{"compound": "wurtzite-phase Al0.67Sc0.33N(0001) layer between two tungsten (110) contacts held at the same potential", "system": "8 cation planes thick, ordered alloy with zigzag chains of the rarer cation, bcc W strained to fit the film, abrupt single-domain model, with 1 N added for each outermost cation at its top interface, polarized toward the top interface", "method": "TASK on r²SCAN+rVV10 geometries", "remark": "not checked against measurements", "shift of the top interface's electron barrier from the stoichiometric interface's [eV]": 0.51}
{"compound": "1T-HfS2", "space_group": "P-3m1, no. 164", "system": "Cu_Hf center", "method": "r²SCAN+rVV10 with HSE06 band edges", "remark": "less sure for a partly filled d or f shell; a charge may not be stable; this method missed its lab check", "transition level above valence band (+1/0) [eV]": 0.07, "transition level below conduction band (+1/0) [eV]": 1.79, "transition level above valence band (0/-1) [eV]": 0.30, "transition level below conduction band (0/-1) [eV]": 1.56}
{"compound": "amorphous InGaZnO_x (In/Ga/Zn molar ratio 2/1/3)", "system": "Zn atom (bonded to 4 O; 3.69 Å from the defect) at interstitial H (charge +1; as a hydroxyl; nearest metals In at 2.6 Å, Ga at 2.6 Å, In at 2.7 Å, In at 3.1 Å and In at 3.2 Å)", "method": "r²SCAN", "remark": "not checked against measurements; a learned potential made the glass; includes a lasting rearrangement of the glass; without the cell's charged background, about 0.2 eV higher per unit of positive charge; with the core hole its sign may differ", "initial-state Zn 1s binding-energy shift (relative to its element's mean in the defect-free film) [eV]": -0.01, "initial-state Zn 1s binding-energy shift (relative to the same atom without the defect) [eV]": 0.06}
{"compound": "initially bare Ge(100), with buckled dimers (p(2×2)), then modified (added HF: 1.6 per nm²)", "system": "recoil ejection of GeF from the surface, kick along the outward normal to the group GeF as a whole, which has 3 Ge-Ge bonds to the surface and whose Ge lies 1.68 Å below the highest atom, 1.28 nm² cell at 0 K, one trajectory after a recoil of 6.676 eV", "method": "r²SCAN molecular dynamics", "rise of the GeF (at 14.8 fs) [Å]": 0.54, "rise of the GeF (at 29.8 fs) [Å]": 1.03, "rise of the GeF (at 47.8 fs) [Å]": 1.54, "rise of the GeF (at 67.3 fs) [Å]": 2.02, "rise of the GeF (at 89.8 fs) [Å]": 2.52, "rise of the GeF (at 115.3 fs) [Å]": 3.02}